Calculated properties

hydroxylated α-Al₂O₃(0001) with 15.3 bridging OH/nm², reaction O-H* + Cu(acac)2 → O-Cu(acac)* + Hacac (first ligand exchange), periodic surface cell, 1.37 nm² | r2SCAN+rVV10 | length of the new Cu-O bond in the product: 1.87 Å